{"formula": "rhombohedral Ba2PbAl", "sg": "R3m, rhombohedral", "xc": "r²SCAN+D3(BJ)", "DOS within ~0.2 eV of E_F [states/eV per atom]": 0.691, "mean Fermi speed [10⁵ m/s]": 3.608}
{"formula": "CdSiBr6", "sg": "R-3", "xc": "BEEF-vdW", "remark": "doubtful", "directionally averaged hole effective mass (harmonic mean) [m0]": 1.817}
{"formula": "Y3Sc3AsSe5", "sg": "Cm", "xc": "DFT-LDA", "DOS within ~0.4 eV of E_F [states/eV per atom]": 0.513}
{"formula": "triclinic Cu2InAlS2Se2", "sg": "P1, triclinic", "case": "at 4.5 GPa", "xc": "DFT (PBEsol)", "average volume per atom [Å^3/atom]": 19.9}